First-principles data

HSE06+D3 run on zinc phosphorus trisulfide (space group C2/m, #12) finished: V/N = 18.9 Å^3/atom